Simulation summary

GGA-PBEsol predicts that Ga<sub>5</sub>Cd<sub>3</sub>Mg (space group Fmm2) has a Ga–neighbour distance averaged over the 12 closest atoms of 2.997 angstrom.
GGA-PBEsol predicts that Cu<sub>3</sub>LaGe<sub>2</sub> (space group P6<sub>3</sub>/mmc) (remark: without LO-TO splitting) has a highest optical phonon frequency at Γ of 237 cm⁻¹.
optB88-vdW predicts that the (110) facet of MoHfN (space group P4/nmm) (9.0 Å thick film) has a density of states within about 0.2 eV of the Fermi energy of 0.358 states/eV per atom.
r2SCAN+D3(BJ) predicts that an atomically thin sheet of Hf<sub>3</sub>S<sub>4</sub>Se<sub>2</sub> (space group P31m) (N = 2 layers) (remark: doubtful) has an ionization energy of 6.3 eV.
r2SCAN+SOC predicts that Ti4MoC4 (space group I4/m) has an average volume per atom of 11 Å³/atom.
r²SCAN predicts that a Mg substitutional on Zn in Zn<sub>2</sub>AgZr (space group Fm-3m) (1/16 substitution) has a substitutional energy of 0.4 eV.
N12-SX gives neutral Ga on the Y site in Al<sub>3</sub>Ga<sub>3</sub>Y<sub>2</sub> (space group Pmmm) (supercell size: 32 atoms) a density of states within about 0.4 eV of the Fermi energy of 0.314 states/eV per atom.
r²SCAN gives the (11-20) facet of AlInPSb (space group R3m) (6.3 Å thick film) an average nearest-neighbor distance ⟨d<sub>NN</sub>⟩ of 2.538 angstrom, a slab thickness between the outermost nuclei of 5.319 angstrom and a minimum distance between any two atoms of 2.321 angstrom.
GGA-PBEsol gives P substituting for S in LiAuS2 (space group C2/m) (8.33% P) a net magnetic moment of the simulation cell (spin only) of 0.955 μ_B and a maximum spin magnetic moment on a single atom of 0.235 μ_B.
PBEsol+D3(BJ) gives a film with its surfaces parallel to the (100) planes of AlZn<sub>2</sub>Mg<sub>2</sub> (slab thickness of about 13 Å, surface indexed in the ordered cell) a density of states within about 0.2 eV of the Fermi energy of 0.435 states/eV per atom.
HSE06 predicts that the (010) surface of TbTaO4 (space group C2/c) (5.5 Å film) has a maximum spin magnetic moment on a single atom of 5.877 μ_B.
r2SCAN+SOC predicts that the (110) surface of TaPt2 (space group I4/mmm) (11.9 Å film) has a work function of 5.0 eV.
r²SCAN gives the (100) facet of RhNb<sub>4</sub>Ti<sub>4</sub> (space group I4/mmm) (9.6 Å thick film) a work function of 3.4 eV.
r²SCAN gives a Sn substitutional on In (site 1 of 5) in AlIn<sub>5</sub>P<sub>4</sub>Sb<sub>2</sub> (space group P1) (1/20 substitution) a cell length a of 4.305 angstrom, a cell length b of 7.419 angstrom, a c-axis lattice parameter of 11.32 angstrom, an average nearest-neighbor distance at the 4-coordinate dopant site of 2.649 angstrom and a per-atom volume change ΔV/V<sub>0</sub> of 0.685 %.
GGA-PBEsol gives a neutral Al vacancy in Al<sub>2</sub>PtRu (space group P4/mmm) (supercell size: 32 atoms) a density of states within about 0.4 eV of the Fermi energy of 0.199 states/eV per atom.
r2SCAN+SOC predicts that the (100) facet of Zn<sub>3</sub>Zr<sub>2</sub> (space group Fdd2) (6.9 Å thick film) has a work function of 3.7 eV.